| Formula | Symmetry | System | Functional | Remark | Result | experiment |
|---|---|---|---|---|---|---|
| Mo(211) surface | Im-3m | non-reconstructed | RPBE on rescaled PBEsol geometries | not checked against measurements | electron work function 3.92 eV | work function 4.6 eV (bcc, single crystal, (211) face, clean surface, relative to the tip's average work function, probe-hole field emission microscopy) |
| reaction Mo(CH3NCH2)* → Mo* + CH3NCH2* on Mo/N-terminated β-Mo2N(001) | - | - | harmonic transition-state theory on optB88-vdW//rev-vdW-DF2 | the same calculation in rev-vdW-DF2 missed its lab check on barriers; the barrier may be too low, as DFT didn't follow the whole path | lg(k_fwd/s⁻¹) at 200 °C 7.1; lg(k_fwd/s⁻¹) at 300 °C 8.3; lg(k_fwd/s⁻¹) at 400 °C 9.1; 300 °C reverse rate constant per site at unit coverages, log10(k/s⁻¹) 7.4 | - |
| RuO(CH2CHCHCH2)(a) → RuO(a) + CH2CHCHCH2(a) on the ruthenium (10-11) surface | - | - | r2SCAN+rVV10//rev-vdW-DF2 | the same calculation in rev-vdW-DF2 missed its lab check | activation energy from the adsorbed reactant 0.92 eV | - |
| polar orthorhombic (Pca21) ZrO2 with Sc on 6.25% of the cation sites and compensating vacancies on 1.56% of the O sites | - | (111) film at +1% biaxial strain, one quasi-random Zr30Sc2O63 cell | LDA | not checked against measurements | direction-averaged clamped-strain static permittivity 25.8; out-of-plane static dielectric constant at fixed strain 25.2; average high-frequency dielectric constant ε_∞ 5.43; static dielectric constant along the long a axis at fixed strain 21.6; low-frequency dielectric constant along [010], clamped cell 27.3; ε_c at fixed strain (static, polar axis) 28.5 | - |
| wurtzite-structured GaN(0001) thin film with cobalt (0001) top and bottom electrodes shorted together | - | 8 cation planes thick, hcp Co strained to fit the film, abrupt single-domain model, planes counted from the interface that the polarization points away from | r2SCAN+rVV10 | not checked against measurements; an electrode reconstructed | plane-resolved DOS at E = E_F in cation plane no. 7 0.015 per eV per cation; plane-resolved DOS at E = E_F in cation plane no. 8 0.054 per eV per cation | - |
| clean Si(001)-(2×1) apart from the reaction site | - | reaction GeH3* → GeH2* + H* (decomposition of an adsorbed fragment; the group's H moves to a surface Si atom that is three or more bonds from its site, and its Ge atom bonds to a surface Si atom that is two bonds from its site) at the two atoms of one dimer (Si-GeH3 and Ge-H), 2.36 nm² supercell | RPBE//r2SCAN+rVV10 | r2SCAN+rVV10 missed its lab check on barriers; a bare dimer is flat rather than buckled in some state; a lower path may exist; a spin crossing wasn't calculated; a structure isn't fully relaxed; other bonds change too; the saddle covers only part of the step | forward activation energy 0.92 eV | - |
| gaseous MoBr4 | - | name: molybdenum tetrabromide | B2GP-PLYP-D3(BJ)//ωB97X-D3(BJ) | the singlet is spin-contaminated, so the true gap is probably about twice this | electronic energy of the singlet state with respect to the triplet state 0.34 eV | - |
| pristine Cu(100) surface | - | etch step HBr(g) → Br (on 4 Cu) + H (on 2 Cu) (HBr breaking its H-Br bond), 1.01 nm² supercell | r2SCAN+rVV10 | not checked against measurements; no saddle was found | forward activation energy, relative to the initial state (IS) 0.00 eV | - |
| gaseous WCl4(OH) | - | name: tetrachloro(hydroxo)tungsten | ωB97M-V//ωB97X-D3(BJ) | not checked against measurements | vertical IE 8.90 eV; first adiabatic ionization energy 8.55 eV; VEA 2.98 eV; electron affinity (adiabatic) 3.28 eV; vertical detachment energy of the anion 3.58 eV | - |
| amorphous Si3N4 with 4.3 NH2 and 4.3 NH per nm² | - | reaction N-H* + HfI4 → N-HfI3* + HI, 1.16 nm² cell | HSE06-D3(BJ)//r2SCAN+rVV10 | r2SCAN+rVV10 missed its lab check on barriers; its edge-sharing tetrahedra may be unusually reactive; one patch of a glass that a learned potential made; the slab has a lower form | energy of the transition state with respect to the separated reactants -1.82 eV | - |
| the gas-phase reaction AsMe2(NHtBu) → AsMe2 + NHtBu | - | - | ωB97M(2)//PBE0-D3(BJ) | not checked against measurements | bond dissociation enthalpy, ΔH_298 275.9 kJ/mol | - |
| monoclinic ZrO2 | P21/c | Cl on O's site next to interstitial H, charge +2, on the O site with 3 Zr at 2.05 to 2.16 Å, atom: Zr with 6 O at 2.04 to 2.27 Å and 1 Cl at 2.68 Å, 2.7 Å from the defect | HSE06 ΔSCF on r2SCAN geometries | such values missed their lab check, which had only other elements | Zr 3d core-level shift (CLS) referenced to the ideal bulk crystal 0.55 eV | - |
| low-density amorphous InGaZnO4 (4.75 g/cm³) | - | O atom (bonded to 1 In, 1 Ga and 1 Zn; 3.40 Å from the defect) at an O vacancy (charge +2; the missing O was bonded to 1 In and 2 Ga; nearest metals In at 2.5 Å, Ga at 2.6 Å, Ga at 2.8 Å, Zn at 3.3 Å and Zn at 3.3 Å) | LAK on r2SCAN geometries | such values missed their lab check; a learned potential made the glass | ¹⁷O quadrupole coupling C_Q (eQV_zz/h) 5.86 MHz | - |
| thermal ALD of RuSi on Ru/Si-terminated CsCl-type RuSi(110) from Ru(Me-amd)2(CO)2, then SiCl4, then H2 | - | doses: 10 Pa for 2 s then 100 Pa for 10 s then 100 Pa for 10 s, with 5 s purges, Me-amd: N,N'-dimethylacetamidinate | a mean-field microkinetic model on rev-vdW-DF2 (worse than guessing on published processes) | this model missed its lab check; growth from the precursor alone may be false; the model has no sink for the precursor's carbon, so any that stays limits growth; saturation is unsure, as dense layers rebuild the surface; rests on which adsorbates are assumed to crowd each other; the precursor may go on decomposing, so the real window may end far lower; the film may be impure | lower limit of the ALD temperature window (scanned from 50 to 400 °C) 375 °C | - |
| substitutional Hf at the Co site 0.7 Å below the Si-terminated CoSi2(111) surface | - | - | BEEF-vdW on rescaled rev-vdW-DF2 geometries | the same calculation in rev-vdW-DF2 missed its lab check on pure metals; the thin clean slab is slightly more stable with its upper planes slid; reference state: a host atom moved far off its site | energy of segregation from the corresponding site 3.8 Å deep to this site (negative if favorable) -0.96 eV | - |
| amorphous indium gallium zinc oxide with an atomic ratio of In:Ga:Zn = 2:1:1 | - | O atom (bonded to 3 In and 1 Zn; 3.82 Å from the defect) at an O vacancy (charge +2; the missing O was bonded to 2 In and 2 Zn; nearest metals Zn at 1.8 Å, Zn at 2.1 Å, In at 2.3 Å, In at 2.7 Å and Ga at 3.3 Å) | r2SCAN | not checked against measurements; a learned potential made the glass; includes a lasting rearrangement of the glass; without the cell's charged background, about 0.2 eV higher per unit of positive charge; with the core hole its sign may differ | O 1s binding energy shift without final-state effects, relative to the O average in the defect-free film 0.70 eV; O 1s binding energy shift without final-state effects, relative to the same atom in the absence of the defect -0.33 eV | - |
| the gas-phase dissociative ionization e⁻ + TiCpMe2 → TiCpMe⁺ + CH3 + 2 e⁻ | - | - | ωB97M-V//ωB97X-D3(BJ) | not checked against measurements | minimum energy thermochemically required for the reaction at 0 K 8.70 eV | - |
| gas-phase dissociation OtBu → tBu + O | - | parent molecule: tert-butoxyl radical | B2GP-PLYP-D3(BJ)//ωB97X-D3(BJ) | not checked against measurements | ΔE_diss(0 K) 3.79 eV | - |
| clean TiC(100) | - | MoO2Cl2 adsorbed, surface cell area 1.21 nm² | RPBE//r2SCAN+rVV10 | not checked against measurements | ΔE_ads for the molecularly adsorbed state (negative = stable) -1.44 eV | - |
| bare MgO(100) | - | etch step CHF3(g) → CHF2 (on 1 Mg and 1 O) + F (on 1 Mg) (CHF3 breaking its C-F bond), 1.41 nm² cell | rev-vdW-DF2//r2SCAN+rVV10 | not checked against measurements | reactant adsorption energy (negative if bound) -0.26 eV; energy change on forming the product from the separated reactants -0.11 eV | - |
| diamond cubic Si | Fd-3m | B on Si's site next to Te on Si's site, charge 0, Cs but nearly C3v symmetry, local vibrational mode: the 2nd highest of 2 | r2SCAN | a nearby empty level may soften the modes too much | harmonic frequency 637 cm-1; harmonic vibrational frequency (64-site supercell, single k-point) 620 cm-1; ω_harm (defect B: ¹¹B → ¹⁰B) 662 cm-1; harmonic frequency with one ²⁸Si atom 2.08 Å from the defect's B replaced by ³⁰Si 635 cm-1 | - |
| gas-phase ion-pair formation e⁻ + Me2S → CH3SCH2⁺ + H⁻ + e⁻ | - | parent molecule: dimethyl sulfide | r2SCAN-D4//ωB97X-D3(BJ) | not checked against measurements | minimum energy thermochemically required for the reaction at 0 K 10.18 eV | - |
| clean TiN(100) | - | C atom (bonded to H, O and 2 C) of intact adsorbed AlMe2(OiPr), surface concentration Γ = 0.86 nm⁻² | r2SCAN ΔSCF on r2SCAN+rVV10 geometries | not checked against measurements | initial-state part of the C 1s shift (relative to C bonded to H, O and 2 C in gaseous AlMe2(OiPr), after adding the adsorbate-free surface's work function) 0.39 eV | - |
| NiCp2 adsorbed on Ni(111) | - | - | RPBE//rev-vdW-DF2 | the same calculation in rev-vdW-DF2 missed its lab check | surface binding energy of the adsorbate, E_b (negative if bound) 0.05 eV; E_form (ref. Ni(s), CH4(g), H2(g)) 14.01 eV | - |